Within PBEsol, Pt_Si in CrB-type zirconium monosilicide (1 in 12) is found to have a density of states within about 0.4 eV of the Fermi energy of 0.441 states/eV per atom.
Within BEEF-vdW, a (010) slab of Ga2Si2O7 in P2_1/c, no. 14 (4.7 Å film) is found to have an electron affinity of 5.21 eV.